Computed values

Crystal, Space group, Case, Method, Remark, Result, experimental value
RbCdCl2Br, P4/mmm, on the lattice of CsCdCl2Br, hybrid DFT (HSE06), -, computed band gap 2.55 eV, -
rhombohedral scandium gallium carbide Sc5Ga2C3, No. 166, -, DFT (r2SCAN), -, density of states within about 0.2 eV of the Fermi level 0.861 states/eV per atom, -
tetragonal BaSrCaFeO6, No. 131, -, PBEsol+DMFT, -, largest lasting moment of a d shell in the paramagnet 2.643 μB; largest instantaneous moment of a d shell 2.948 μB, -
Zr2SSe3, Pm, -, r2SCAN+rVV10, -, density 4.989 g/cm³; mean distance to the nearest neighbour 2.627 Å; lattice constant a 6.133 Å; lattice constant b 3.762 Å; lattice constant c 6.513 Å; β of the conventional cell 90.13 °, -
cubic intermetallic NbIrCu4, No. 216, -, DFT (r2SCAN), -, lattice constant a 6.717 Å; density 11.82 g/cm³; mean distance to the nearest neighbour 2.506 Å, -
ZnHgSb, P63mc, -, DFT (PBEsol), doubtful, density of states within about 0.2 eV of the Fermi level 0.455 states/eV per atom, -
MgCeCu2, P63/mmc, -, MACE-MPA-0 (machine-learned potential), -, formation energy -0.12 eV/atom, -
orthorhombic C2H4Te2, No. 33, -, optB88-vdW, -, density of states within about 0.4 eV of the Fermi level 0.247 states/eV per atom, -
monoclinic ordered Cu2Sn0.5Ge0.5Te3, No. 8, "+1% uniaxial strain along [010], other dimensions held", DFT (r2SCAN), -, "density of states within about 0.4 eV of the Fermi level 0.194 states/eV per atom; energy relative to the unstrained cell 0.706 meV/atom; uniaxial stress, positive in tension 0.928 GPa", -
Mg3Hg3Se4Te2, P3m1, at 2 GPa, hybrid DFT (HSE06), -, volume 28.8 Å³/atom, -
hexagonal palladium germanide Pd2Ge3, No. 194, -, hybrid DFT (HSE06), -, computed band gap 0.00 eV, -
tetragonal intermetallic TiZnCd2, No. 123, -, DFT (PBEsol), -, bulk modulus 97 GPa, -
rhombohedral MgPb3Se2Te2, No. 160, -2% biaxial strain in the (10-10) plane, hybrid DFT (HSE06), -, computed band gap 0.88 eV, -
corundum-type V2O3, -, -1% biaxial strain in the (11-20) plane, PBEsol+SOC, -, "density of states within about 0.2 eV of the Fermi level 0.720 states/eV per atom; largest spin moment on one atom 1.160 μB; largest orbital moment on one atom, in size 0.020 μB", unstrained V2O3 (R-3c): ordered moment 1.2 μB (for V)
orthorhombic GaAl2BP4, No. 44, -, DFT (r2SCAN), -, computed band gap 0.00 eV, -
tetragonal intermetallic IrCoAl2, No. 123, "+3% biaxial strain in the (001) plane, other dimensions held", DFT (r2SCAN), -, "density of states within about 0.2 eV of the Fermi level 0.221 states/eV per atom; mean Fermi velocity 6.269 10⁵ m/s; spin polarisation near the Fermi level 26.93 %; largest spin moment on one atom 0.701 μB; mean in-plane stress, positive in tension 13.21 GPa", -
tetragonal intermetallic TaW6Ti, No. 123, -, PET-OMat-S (machine-learned potential), -, bulk modulus 256 GPa, -
TaFeN4, P21212, on the lattice of FeRuN4, DFT (PBEsol), doubtful: this method may have relaxed the cell to another structure than the given one, density of states within about 0.4 eV of the Fermi level 0.621 states/eV per atom, -
rhombohedral TiSHCl, No. 160, +0.8% biaxial strain in the (0001) plane, HSE06+D3, -, "computed smallest direct gap 2.276 eV; hole mass (harmonic mean over directions) 0.959 m_e; energy relative to the unstrained cell 1.147 meV/atom; mean in-plane stress, positive in tension 1.924 GPa", -
cubic calcium hafnium sulfide Ca6HfS8, No. 225, +1.5% uniaxial strain along [111], SOGGA11-X, -, computed smallest direct gap 5.097 eV, -
orthorhombic silver copper gallium sulfide AgCu2GaS4, No. 31, -3% uniaxial strain along [001], BLYP, -, density of states within about 0.4 eV of the Fermi level 0.678 states/eV per atom, -
rhombohedral intermetallic Nb4Mo, No. 166, -, hybrid DFT (HSE06), -, density of states within about 0.2 eV of the Fermi level 0.783 states/eV per atom; elastic constant C11 217.2 GPa; elastic constant C12 210.1 GPa; elastic constant C13 175.0 GPa; elastic constant C33 244.1 GPa; elastic constant C44 64.53 GPa, -
RbK2Tl3I6, C2/m, -, DFT (r2SCAN), -, formation energy -1.35 eV/atom, -
monoclinic vanadium tin platinum telluride VSnPtTe6, No. 8, -, DFT (r2SCAN), -, density 7.238 g/cm³; mean distance to the nearest neighbour 2.743 Å; lattice constant a 14.02 Å; lattice constant b 3.980 Å; lattice constant c 9.434 Å; β of the conventional cell 99.71 °, -
triclinic calcium gold fluoride CaAuF5, No. 2, -, DFT (r2SCAN), doubtful, hole mass (harmonic mean over directions) 4.007 m_e, -
tetragonal Pb4SnS3Se2, No. 139, -, MACE-MPA-0 (machine-learned potential), -, volume 28.1 Å³/atom, -
orthorhombic Ge2H6O2S, No. 63, -, HSE06+D3, -, computed band gap 4.22 eV, -
W2Ru7Co, P3m1, -, hybrid DFT (HSE06), -, computed band gap 0.00 eV, -
monoclinic CH7N7O4, No. 7, -, HSE06+D3, -, computed smallest direct gap 3.938 eV, -
orthorhombic niobium molybdenum titanium oxide NbMoTi2O8, No. 21, -1.5% biaxial strain in the (001) plane, DFT (r2SCAN), "doubtful: the average over energy may be far from the value at the Fermi level itself, and can even change the other way", density of states within about 0.4 eV of the Fermi level 0.231 states/eV per atom, -
rhombohedral tungsten zirconium carbide W2Zr3C5, No. 166, -, TM, doubtful: it includes the strain energy of another functional's geometry, formation energy -0.52 eV/atom, -
cubic intermetallic Fe3Cd, No. 223, -, r2SCAN+rVV10, -, magnetic moment 2.06 μB/atom, -